First-principles data

orthorhombic AlTaO4 (aluminum tantalum oxide) (space group No. 63) by SevenNet-l3i5 (machine-learned potential) → VRH shear modulus G 42.82 GPa, polycrystalline Young's modulus (Hill) 111.1 GPa, Poisson's ratio νH in the Hill approximation 0.297, vL (polycrystal) 4.916 km s⁻¹, isotropic aggregate VS 2.640 km s⁻¹, Debye temperature ΘD from the average sound velocity 380.8 K
orthorhombic WIrO4 (tungsten iridium oxide) (space group No. 65), (100) biaxial strain, ε = +1% by r²SCAN → first-shell W bond distance (max.) 2.027 Å, strain along the (100) plane normal -0.516 %
triclinic C26H26S2 (space group No. 2) by optB88-vdW → mh* (harmonic average over directions) 2.121 m₀
tetragonal CaAgGa3 intermetallic (space group No. 119) by GGA-PBEsol → atomic volume 19 Å³ per atom
In6N2P3Sb (space group Pm), +1% biaxial strain in the (010) plane by GGA-PBEsol → calculated band gap 0.0 eV
tetragonal TlRbLi2Te2 (thallium rubidium lithium telluride) (space group No. 99) by DFT-LDA (remark: without LO-TO splitting) → highest phonon wavenumber at q = 0 (without LO–TO splitting) 333 1/cm
tetragonal Ti5Fe4Rh intermetallic (space group No. 123) by r²SCAN (remark: doubtful) → isotropic aggregate VS 3.187 km s⁻¹, Debye temperature ΘD from the average sound velocity 434.3 K
tetragonal VFe2Ni5 intermetallic (space group No. 139) by rev-vdW-DF2 (remark: doubtful) → electronic DOS in a window of about ±0.2 eV centered on the Fermi energy 0.928 states/eV per atom, spin polarization around the Fermi energy -57.36 %, maximum local spin moment 2.341 Bohr magnetons